According to HSE06-D3(BJ)//r²SCAN+rVV10, the reaction O-H* + SiH3(NiPr2) → O-SiH3* + HNiPr2 (first ligand exchange) on α-quartz SiO2(10-10) carrying 7.6 vicinal silanols per nm² of surface (1.31 nm² slab cell) (remark: r2SCAN+rVV10 missed its lab check on barriers) has an E_a (relative to an intermediate) of 0.11 eV, a relative energy of the transition state (zero = separated reactants) of -0.62 eV, an E_b,rev referenced to the adsorbed products of 0.40 eV and an energetic span of the reaction path, desorption included (largest rise from any state to a later one) of 0.36 eV.